The (111) surface of SrAl2C2 (Fddd) was studied in r²SCAN, where its surface energy γ equals 1.24 J/m².
Within r2SCAN+D4, monoclinic LaBiOS2 is found to have a magnetization M of 0.00 μ_B/atom.
Within r2SCAN+rVV10, In2Se3 (Cc) is found to have a ρ_calc of 5.33 g/cm3, a formation energy with respect to competing phases of 9 meV atom⁻¹ and a cohesive energy of 3.34 eV atom⁻¹. Experimentally, In2Se3 (phase not stated) has a density of 5.67 g/cm³ (300 K) and a cohesive energy of 3.05 eV per atom (heats of formation).
AgZnF4 (No. 14) was studied in r2SCAN, with faces that a learned potential relaxed and DFT didn't, where its nanoparticle formation energy ΔE_f at a size of 5 nm, using slab models relaxed only with a machine-learned interatomic potential equals -1.887 eV atom⁻¹.